Calculated properties

| formula | symmetry | functional | result |
|---|---|---|---|
| half-Heusler MgAuSn | - | PBEsol | density 8.54 g/cc; density of states at the Fermi level 0.34 per eV per atom |
| Na2H(OH) | Pm | PBEsol | density 1.81 g/cc |
| Al5 Ni1 | #140 | r2SCAN | density 3.46 g/cc; energy above the convex hull of competing phases 26 meV per atom; cohesion energy 4.02 eV/atom; density of states at the Fermi level 0.23 per eV per atom |
| Cu2 Ta1 Ti2 | #139 | r2SCAN+rVV10 | density 9.07 g/cc; energy above the convex hull of competing phases 45 meV per atom; cohesion energy 5.36 eV/atom; density of states at the Fermi level 0.88 per eV per atom |
| H4 Ta1 Ti1 | #156 | r2SCAN | density 8.53 g/cc; energy above the convex hull of competing phases 61 meV per atom; cohesion energy 3.95 eV/atom; density of states at the Fermi level 0.29 per eV per atom |
| cesium metatitanate | #64 | r2SCAN | density 4.41 g/cc; energy above the convex hull of competing phases -33 meV per atom; cohesion energy 5.05 eV/atom |
| Au1 H2 Rb1 | #166 | r2SCAN | density 4.75 g/cc; cohesion energy 2.48 eV/atom |
| Li1 O4 Rb2 V1 | #36 | r2SCAN | density 3.61 g/cc; energy above the convex hull of competing phases -21 meV per atom; cohesion energy 4.83 eV/atom |